DFT results

HgBeTe2 (space group I-42d); an optimally tuned hybrid with spin-orbit coupling; calculated band gap: 1.74 eV
Tb2PbI2 (space group P-3m1); DFT-HSE06 (remark: 4f levels left out); calculated band gap: 0.24 eV